Simulation summary

We ran r²SCAN on tetragonal Mn-Fe-Al compound MnFeAl2 (I4/mmm) and found that its ΔHf is -0.29 eV/atom.